We ran DFT-r2SCAN on hexagonal In2N2Sr [P63/mmc] and found that its ε∞ is 8.52, its phonon contribution to the static permittivity is 9.20, its refractive index is 2.92, its optical birefringence is 0.247, its below-gap reflectance is 0.240 and its electronic dipole polarizability is 15.0 Å³ per formula unit. When monoclinic Ca2FeN2 [C2/m] is calculated with r2SCAN and HSE06, the ε∞ is 6.40, the phonon contribution to the static permittivity is 8.99, the refractive index is 2.53, the optical birefringence is 0.265, the below-gap reflectance is 0.188 and the electronic dipole polarizability is 12.0 Å³ per formula unit. When orthorhombic O4SnV [Cmmm] is calculated with r2SCAN+U and HSE06, the ε∞ is 5.30, the phonon contribution to the static permittivity is 35.2, the refractive index is 2.30, the optical birefringence is 0.290, the below-gap reflectance is 0.156 and the electronic dipole polarizability is 9.23 Å³ per formula unit. When triclinic F8Ge2W [P-1] is calculated with r2SCAN+U+rVV10 and HSE06, the ε∞ is 2.69, the refractive index is 1.64, the optical birefringence is 0.116, the below-gap reflectance is 0.059, the electronic dipole polarizability is 14.0 Å³ per formula unit and the wavenumber of the highest-lying longitudinal polar phonon is 644 cm-1.